First-principles data

We ran r2SCAN+rVV10 on an S vacancy near the interface of amorphous HfO2 on monolayer MoS2 (1.5 Å into the monolayer MoS2 from interface 1, at a site bonded to 3 Mo, Fermi level at the VBM of monolayer MoS2, against orthorhombic S8) (remark: one site in one model; a nearby site is lower; a lower state of another sort isn't counted; a broken-symmetry spin state; not checked against measurements) and found that its formation energy for a defect charge of -1 is 4.41 eV. We ran r2SCAN on O_i near the a-Al2O3/a-InGaZnO4 interface (4.1 Å into the amorphous InGaZnO4 from interface 2, bonded to 1 Ga + 1 O + 1 Zn at charge 0, bonded to 1 Al + 2 In + 1 Zn at charge -2, Fermi level at the VBM of amorphous InGaZnO4, against O2 molecules) (remark: one site in one model; not checked against measurements) and found that its formation energy for a defect charge of 0 is 0.91 eV. We ran r2SCAN on interstitial H near the orthorhombic HfO2(100)/amorphous SiO2 interface (0.7 Å into the amorphous SiO2 from interface 1, bonded to 1 O at charge +1, bonded to 1 Si at charge -1, Fermi level at the VBM of orthorhombic HfO2, against H2 molecules) (remark: one site in one model; not checked against measurements) and found that its formation energy for a defect charge of +1 is -3.00 eV and its formation energy for a defect charge of -1 is 3.40 eV. We ran HSE06 (relaxed in HSE06) on F_i in a-In-Ga-Zn-O (In:Ga:Zn = 5:1:3) (at a site where it rests at charge -1 as a fluoride ion, with F bonded to Ga at 2.10 Å, In at 2.33 Å, Zn at 2.35 Å, In at 2.48 Å, Fermi level at the conduction band minimum, against ½F2) (remark: a learned potential made the glass; not checked against measurements; one site in one model) and found that its energy of formation for charge state -1 is -3.20 eV. We ran HISS on La_Hf defect near the interface between amorphous HfO2 and the amorphous InGaZn4O7 beneath it (0.8 Å into the amorphous HfO2 from interface 1, at a site bonded to 5 O, Fermi level at the VBM of amorphous InGaZn4O7, against double hcp La and hcp Hf) (remark: one site in one model; a hybrid's energy for a metal is a doubtful reference; not checked against measurements) and found that its formation energy for a defect charge of +1 is 0.42 eV, its formation energy for a defect charge of 0 is 3.43 eV and its formation energy for a defect charge of -1 is 4.99 eV. We ran r2SCAN on H_O in a-InScO (In:Sc = 5:1) (mean over sites, EF = Ec, versus ½O2 and ½H2) (remark: a learned potential made the glass; not checked against measurements) and found that its energy of formation for charge state +1 is 3.25 eV. When cyclo[CCHCHCHCHCH] adsorbed on Si/Ti-terminated Ti5Si3(0001) is calculated with optB88-vdW//rev-vdW-DF2 (remark: the same calculation in rev-vdW-DF2 missed its lab check; the program warned about an electronic state), the formation energy ΔEf with respect to gaseous CH4 and H2 is 5.05 eV. We ran r2SCAN on an O vacancy near an interface of the ZrO2/SiO2/Si(001) stack (2.8 Å into the amorphous ZrO2 from interface 3, the second interface of SiO2 with ZrO2, at a site bonded to 4 Zr, Fermi level at the VBM of Si, against O2 molecules) (remark: one site in one model; not checked against measurements) and found that its formation energy for a defect charge of +1 is 6.08 eV and its formation energy for a defect charge of 0 is 6.23 eV.